According to HSE06 hybrid DFT, a substitutional F impurity at the O site in PrBO3 (praseodymium borate) [No. 62] (4c lattice site at (0.1, 0.25, 0.57) in reduced coordinates) (remark: 4f levels left out) has a (+/-) level relative to the valence band maximum of 4.59 eV and a (+/-) level's depth below the conduction band minimum of 1.75 eV.
According to r2SCAN+U, the (010) facet of BiMnO5As [No. 2] (terminated by a half layer of O, with a half layer of Bi, a half layer of Bi, a half layer of O and O beneath) has an on-site magnetic moment μ of the outermost Mn atoms of 4.12 μ_B.
At the r2SCAN meta-GGA level, a complex of a substitutional Al impurity at the Zr site and a substitutional Mg impurity at the Zr site in monoclinic zirconium dioxide [No. 14] shows a binding energy E_b (> 0 is attractive) for Al_{Zr}^{-} + Mg_{Zr}^{2-} → (Al_{Zr}-Mg_{Zr})^{3-} of -0.14 eV.
According to RPA+ on HSE06's orbitals, Si migration by the interstitial mechanism in BAs (zinc-blende, charge +2) (remark: In r2SCAN a form with the displaced host atom further from the guest, or the host further rearranged, lies up to 0.8 eV below the lowest compact form; this method missed its lab check) has an E_mig for diffusion in three dimensions of 1.50 eV.